Calculated properties

aqueous [Ag(C2H4NO2)(OH)]⁻, linear, singlet, ligand bound by 1 amine N; ligand, in any protonation state: glycinate
functional: ωB97M-V/SMD//B3LYP-D4 with no outer waters
intrinsic atomic orbital charge on Ag: 0.63 e
intrinsic atomic orbital charge on the glycinate ligand: -0.83 e
intrinsic atomic orbital charge on the hydroxide ligand: -0.80 e
intrinsic atomic orbital charge on the most positive H: 0.365 e